[transition-state theory on HSE06-D3(BJ)//r2SCAN+rVV10 with a ωB97M-V cluster correction] 4H-SiC(000-1) (rest of the surface covered with H), reaction SiH2Cl* + H* → SiH2* + HCl(g) (elimination from an adsorbed fragment; the group's Cl leaves with the other site's H, and its Si atom bonds to that site) at two neighbouring top atoms (C-SiH2Cl and C-H), 0.98 nm² supercell (remark: not checked against measurements): log₁₀(k/s⁻¹) for barrier crossing at 1100 °C = 2.3, log₁₀(k/s⁻¹) for barrier crossing at 1350 °C = 4.0, log₁₀(k/s⁻¹) for barrier crossing at 1600 °C = 5.2
[transition-state theory on r2SCAN+rVV10] H-passivated GaN(0001), reaction Mg(C5H5)2(g) + H* → MgC5H5* + C5H6(g) (exchange with a surface group; the molecule's C atom bonds to the surface group's H atom, and the rest of the molecule stays on the surface) at a surface Ga atom, 0.75 ML H coverage, 1.05 nm² surface cell (remark: not checked against measurements; crowded by its periodic images; other bonds change too; the products lie above the transition state): log10 of the rate coefficient in s⁻¹ for crossing the barrier out of the adsorbed state at 700 °C = 5.4, log10 of the rate coefficient in s⁻¹ for crossing the barrier out of the adsorbed state at 900 °C = 6.6, log10 of the rate coefficient in s⁻¹ for crossing the barrier out of the adsorbed state at 1100 °C = 7.5
[transition-state theory on HSE06-D3(BJ)//r2SCAN+rVV10] adsorbate-free Si(001)-(2×1), reaction As (second layer) + Si (top layer) → As (top layer) + Si (second layer) (direct exchange between the top two layers; the two bonded atoms swap places directly, with no adatom or vacancy to help), 2.36 nm² surface cell (remark: not checked against measurements; a bare dimer is flat rather than buckled in some state; its electronic state is in doubt): log10 of the rate constant in s⁻¹ at 400 °C = 3.6, log10 of the rate constant in s⁻¹ at 600 °C = 5.8, log10 of the rate constant in s⁻¹ at 800 °C = 7.2, log10 of the rate constant in s⁻¹ at 1000 °C = 8.1
[transition-state theory on RPBE//r2SCAN+rVV10] α-cristobalite SiO2(101) surface with a single-silanol density of 4.9 nm⁻², reaction O-Mo(NtBu)2(NMe2)* + H2O → O-Mo(NtBu)2(OH)* + HNMe2 (co-reactant's ligand exchange; following O-H* + Mo(NtBu)2(NMe2)2 → O-Mo(NtBu)2(NMe2)* + HNMe2; the grafted Mo is bonded to one O of the surface), 1.63 nm² surface cell (remark: r2SCAN+rVV10 missed its lab check on barriers; the products lie above the transition state): log10 of the rate coefficient in s⁻¹ for crossing the barrier out of the adsorbed state at 300 °C = 5.6, log10 of the rate coefficient in s⁻¹ for crossing the barrier out of the adsorbed state at 400 °C = 6.5
[transition-state theory on HSE06-D3(BJ)//r2SCAN+rVV10] otherwise clean Si(001)-2×1, with one Ga atom as the first atom's partner in its dimer, reaction H* + H* → H2(g) (recombinative desorption) at neighbouring atoms of two dimers in one row (Si-H and Si-H), 2.36 nm² cell (remark: r2SCAN+rVV10 missed its lab check on barriers; a bare dimer is flat rather than buckled in some state): log10 of the rate constant in s⁻¹ at 400 °C = -2.3, log10 of the rate constant in s⁻¹ at 600 °C = 1.5, log10 of the rate constant in s⁻¹ at 800 °C = 3.8, log10 of the rate constant in s⁻¹ at 1000 °C = 5.5
[transition-state theory on rev-vdW-DF2//r2SCAN+rVV10] clean Ge(001)-2×1, reaction Sb (adatom) + Ge (top layer) → Sb (top layer) + Ge (adatom) (an adatom's exchange into the top layer), 2.56 nm² cell (remark: not checked against measurements): log10 of the rate constant in s⁻¹ at 300 °C = 7.4, log10 of the rate constant in s⁻¹ at 400 °C = 8.2, log10 of the rate constant in s⁻¹ at 500 °C = 8.8
[transition-state theory on ωB97M-V//r2SCAN+rVV10 with a CCSD(T) cluster correction] H-terminated Si(001)-(2×1) under −1.5% biaxial strain, reaction H* + H* → H2(g) (recombinative desorption) with one atom from each of two neighbouring top atoms that aren't dimerised (SiH-H and SiH-H), 2.29 nm² surface cell (remark: r2SCAN+rVV10 missed its lab check on barriers; a lower path may exist): log10 of the rate constant in s⁻¹ at 400 °C = -8.5, log10 of the rate constant in s⁻¹ at 600 °C = -3.5, log10 of the rate constant in s⁻¹ at 800 °C = -0.3, log10 of the rate constant in s⁻¹ at 1000 °C = 1.9
[transition-state theory on rev-vdW-DF2//r2SCAN+rVV10] monoclinic HfO2(001) with a bridging hydroxyl coverage of 7.6 OH/nm², reaction O-H* + AlMe2Cl → O-AlMeCl* + CH4 (first ligand exchange), 1.06 nm² surface cell (remark: r2SCAN+rVV10 missed its lab check on barriers): log10 of the rate coefficient in s⁻¹ for crossing the barrier out of the adsorbed state at 100 °C = 8.7, log10 of the rate coefficient in s⁻¹ for crossing the barrier out of the adsorbed state at 200 °C = 9.6, log10 of the rate coefficient in s⁻¹ for crossing the barrier out of the adsorbed state at 300 °C = 10.1, log10 of the rate coefficient in s⁻¹ for crossing the barrier out of the adsorbed state at 400 °C = 10.5
[transition-state theory on rev-vdW-DF2//r2SCAN+rVV10] AlF3 in the amorphous phase, ligand transfer F* + Si(CH3)4 → CH3* + SiF(CH3)3, which hands CH3 to a top Al atom (originally bonded to 5 F), 1.39 nm² surface cell (remark: r2SCAN+rVV10 missed its lab check on barriers; a lower path may exist; one site of one small amorphous model): log10 of the unimolecular rate constant in s⁻¹ at 150 °C, adsorbed state to transition state = -10.0, log10 of the unimolecular rate constant in s⁻¹ at 250 °C, adsorbed state to transition state = -5.8, log10 of the unimolecular rate constant in s⁻¹ at 350 °C, adsorbed state to transition state = -3.0
[transition-state theory on HSE06-D3(BJ)//r2SCAN+rVV10 with a CCSD(T) cluster correction] otherwise Cl-covered Si(001)-2×1 with rebonded SB steps, reaction CH3* + H* → CH4(g) (recombinative desorption) at two neighbouring rebonded atoms at a step's foot (Si-CH3 and Ge-H), 4.73 nm² cell (remark: r2SCAN+rVV10 missed its lab check on barriers): log10 of the rate constant in s⁻¹ at 400 °C = -8.1, log10 of the rate constant in s⁻¹ at 600 °C = -3.2, log10 of the rate constant in s⁻¹ at 800 °C = -0.1, log10 of the rate constant in s⁻¹ at 1000 °C = 2.1
[transition-state theory on HSE06-D3(BJ)//r2SCAN+rVV10] clean Si(001)-(2×1) with one Sn substituted at the closest like top-layer site that is not bonded to the reaction site, reaction SiH2Cl2(g) → SiHCl2* + H* (dissociative adsorption) at the two atoms of one dimer (bare Si and bare Si), 2.36 nm² surface cell (remark: r2SCAN+rVV10 missed its lab check on barriers): log10 of the rate coefficient in s⁻¹ for crossing the barrier out of the adsorbed state at 800 °C = 10.5, log10 of the rate coefficient in s⁻¹ for crossing the barrier out of the adsorbed state at 1000 °C = 10.8
[transition-state theory on HSE06-D3(BJ)//r2SCAN+rVV10] H-precovered GaN(0001), reaction site excepted, reaction CH3* + H* → CH4(g) (recombinative desorption) at two neighbouring top atoms (Al-CH3 and Ga-H), 0.75 ML H coverage, 1.05 nm² surface cell (remark: r2SCAN+rVV10 missed its lab check on barriers): log10 of the rate constant in s⁻¹ at 700 °C = 1.2, log10 of the rate constant in s⁻¹ at 900 °C = 3.2, log10 of the rate constant in s⁻¹ at 1100 °C = 4.6
[transition-state theory on r2SCAN+rVV10] AlN(10-10) surface terminated by one NH2 per top-layer Al and one H per top-layer N, reaction N-H* + ZrCp(NMe2)3 → N-Zr(C5H5)(NMe2)2* + HNMe2 (first ligand exchange), 0.93 nm² surface cell (remark: this method missed its lab check on barriers): log10 of the rate coefficient in s⁻¹ for crossing the barrier out of the adsorbed state at 100 °C = 1.0, log10 of the rate coefficient in s⁻¹ for crossing the barrier out of the adsorbed state at 200 °C = 3.4, log10 of the rate coefficient in s⁻¹ for crossing the barrier out of the adsorbed state at 300 °C = 4.9, log10 of the rate coefficient in s⁻¹ for crossing the barrier out of the adsorbed state at 400 °C = 6.0
[transition-state theory on RPBE//r2SCAN+rVV10] Co(0001) bearing 1.2 terrace Cl per nm², etch step *CoCl + *Cl → CoCl2(g) (the Co is an adatom, and takes Cl from the terrace), 0.84 nm² surface cell (remark: not checked against measurements; a higher saddle may lie on the way; the products lie above the transition state): log10 of the rate constant for crossing the barrier (in s⁻¹) at 25 °C = 3.6, log10 of the rate constant for crossing the barrier (in s⁻¹) at 250 °C = 7.5, log10 of the rate constant for crossing the barrier (in s⁻¹) at 600 °C = 9.7
[transition-state theory on rev-vdW-DF2//r2SCAN+rVV10] W(110) bearing 3.5 terrace F per nm², etch step *WF4 + *F → WF5(g) (the W is an adatom, and takes F from the terrace), 1.13 nm² surface cell (remark: not checked against measurements; the products lie above the transition state; the reference surface isn't in its lowest form; the surface rearranged as it relaxed): log10 of the rate constant for crossing the barrier (in s⁻¹) at 25 °C = -2.1, log10 of the rate constant for crossing the barrier (in s⁻¹) at 250 °C = 3.8, log10 of the rate constant for crossing the barrier (in s⁻¹) at 600 °C = 7.0
[transition-state theory on HSE06-D3(BJ)//r2SCAN+rVV10] β-Si3N4(0001) surface with 6.0 NH2/nm² and 6.0 NH/nm², reaction N-H* + Ti(NMe2)4 → N-Ti(NMe2)3* + HNMe2 (first ligand exchange), 1.50 nm² surface cell (remark: r2SCAN+rVV10 missed its lab check on barriers): log10 of the rate coefficient in s⁻¹ for crossing the barrier out of the adsorbed state at 100 °C = -2.6, log10 of the rate coefficient in s⁻¹ for crossing the barrier out of the adsorbed state at 200 °C = 0.7, log10 of the rate coefficient in s⁻¹ for crossing the barrier out of the adsorbed state at 300 °C = 2.8, log10 of the rate coefficient in s⁻¹ for crossing the barrier out of the adsorbed state at 400 °C = 4.3
[transition-state theory on rev-vdW-DF2//r2SCAN+rVV10] otherwise clean (2×1)-Si(001) with a lone P atom right below the active site, reaction SiH2Cl* → SiHCl* + H* (decomposition of an adsorbed fragment; the group's H moves to a surface Si atom that is three or more bonds from its site, and its Si atom bonds to a surface Si atom that is two bonds from its site) at the two atoms of one dimer (Si-SiH2Cl and Si-Cl), 2.36 nm² surface cell (remark: r2SCAN+rVV10 missed its lab check on barriers; a bare dimer is flat rather than buckled in some state; a spin crossing wasn't calculated; its electronic state is in doubt): log10 of the rate constant in s⁻¹ at 400 °C = 6.4, log10 of the rate constant in s⁻¹ at 600 °C = 7.9, log10 of the rate constant in s⁻¹ at 800 °C = 8.8, log10 of the rate constant in s⁻¹ at 1000 °C = 9.5
[transition-state theory on rev-vdW-DF2//r2SCAN+rVV10] HfF4 (100) surface, ligand transfer F* + Al(CH3)3 → CH3* + AlF(CH3)2, which hands CH3 to a top Hf atom (originally bonded to 6 F), 1.52 nm² surface cell (remark: r2SCAN+rVV10 missed its lab check on barriers; a higher saddle may lie on the way; the products lie above the transition state): log10 of the unimolecular rate constant in s⁻¹ at 150 °C, adsorbed state to transition state = 11.0, log10 of the unimolecular rate constant in s⁻¹ at 250 °C, adsorbed state to transition state = 11.4, log10 of the unimolecular rate constant in s⁻¹ at 350 °C, adsorbed state to transition state = 11.6
[transition-state theory on rev-vdW-DF2//r2SCAN+rVV10] otherwise bare Ge(001)-(2×1) strained −3.0% in plane, reaction H* + H* → H2(g) (recombinative desorption) at neighbouring atoms of two dimers in one row (Ge-H and Ge-H), 2.41 nm² surface cell (remark: r2SCAN+rVV10 missed its lab check on barriers; a state with two lone dangling bonds may have a lower, spin-polarized form): log10 of the rate constant in s⁻¹ at 300 °C = 6.1, log10 of the rate constant in s⁻¹ at 400 °C = 7.3, log10 of the rate constant in s⁻¹ at 500 °C = 8.2
[transition-state theory on r2SCAN+rVV10] clean (110)-oriented InP surface, reaction AsH3(g) → AsH2* + H* (dissociative adsorption; AsH2 goes to the In atom and H to the P atom) at two top atoms that surface each other across a trough (bare In and bare P), 1.47 nm² supercell (remark: this method missed its lab check on barriers): common logarithm of the rate coefficient in s⁻¹ for reaction from the adsorbed state at T = 400 °C = 10.6, common logarithm of the rate coefficient in s⁻¹ for reaction from the adsorbed state at T = 550 °C = 10.9, common logarithm of the rate coefficient in s⁻¹ for reaction from the adsorbed state at T = 700 °C = 11.1
[transition-state theory on rev-vdW-DF2//r2SCAN+rVV10] adsorbate-free Rh(111), reaction Co(C5H5)(CO)* → Co(C5H5)* + CO* (further dissociation; following CoCp(CO)2 → Co(C5H5)(CO)* + CO*; the grafted Co is bonded to three Rh of the surface), 0.99 nm² surface cell (remark: not checked against measurements; its electronic state is in doubt; r2SCAN+rVV10's magnetism here may be an artefact): log10 of the rate constant in s⁻¹ at 100 °C = 10.1, log10 of the rate constant in s⁻¹ at 200 °C = 10.9, log10 of the rate constant in s⁻¹ at 300 °C = 11.4, log10 of the rate constant in s⁻¹ at 400 °C = 11.8
[transition-state theory on r2SCAN+rVV10] hydroxyl-terminated α-Al2O3(0001), 15.3 bridging OH per nm², reaction O-H* + InMe3 → O-InMe2* + CH4 (first ligand exchange), 1.37 nm² surface cell (remark: this method missed its lab check on barriers): log10 of the rate coefficient in s⁻¹ for crossing the barrier out of the adsorbed state at 400 °C = 6.3
[transition-state theory on rev-vdW-DF2//r2SCAN+rVV10] adsorbate-free Ir(111), reaction Cu(acac)2 → Cu(acac)* + acac* (dissociative adsorption), 1.02 nm² surface cell (remark: r2SCAN+rVV10 missed its lab check on barriers; a higher saddle may lie on the way; a lower path may exist; crowded by its periodic images; the saddle covers only a later part of the step): log k (base 10, s⁻¹) relative to the beginning of the reaction pathway, T = 100 °C = 11.5, log k (base 10, s⁻¹) relative to the beginning of the reaction pathway, T = 200 °C = 11.7, log k (base 10, s⁻¹) relative to the beginning of the reaction pathway, T = 300 °C = 11.8, log k (base 10, s⁻¹) relative to the beginning of the reaction pathway, T = 400 °C = 11.9
[transition-state theory on ωB97M-V//r2SCAN+rVV10] otherwise adsorbate-free Al0.5Ga0.5N(10-10) surface, reaction H* + H* → H2(g) (recombinative desorption) at two bonded surface atoms (Ga-H and N-H), 1.27 nm² surface cell (remark: r2SCAN+rVV10 missed its lab check on barriers; one random arrangement of the alloy): log10 of the rate constant in s⁻¹ at 700 °C = 0.3, log10 of the rate constant in s⁻¹ at 900 °C = 2.5, log10 of the rate constant in s⁻¹ at 1100 °C = 4.1